Calculated properties

Crystal	System	Method	Remark	Reaction energy before product desorption, relative to the separated reactants [eV]
clean Ru(0001) surface	reaction Ru(tmm)(CO)3 → Ru(tmm)(CO)2* + CO* (Ru(tmm)(CO)3 = tricarbonyl(trimethylenemethane)ruthenium) at a full inhibitor layer of iodoethane (bound by EtI → C2H4* + I* + ½ H2; 2.5 per nm²), less one molecule per cell,, 1.57 nm² supercell	optB88-vdW//r2SCAN+rVV10	not checked against measurements; the inhibitors move aside, over an unknown barrier	-2.57